one Hf adatom on free-standing monolayer 1H-MoS2 carrying a columnar O double substitution of S, adsorption site, 81-atom periodic sheet
functional: r2SCAN+rVV10
E_HOMO − E_vac (atom side): -5.40 eV
lowest unoccupied level relative to vacuum on the atom side: -4.15 eV

single Re atom on freestanding 1H-WS2 monolayer with two adjacent S vacancies in the top S layer, where the adatom comes to rest from above, 2D periodic sheet model with 79 atoms
functional: r2SCAN+rVV10
E_HOMO − E_vac (atom side): -5.35 eV
lowest unoccupied level relative to vacuum on the atom side: -4.51 eV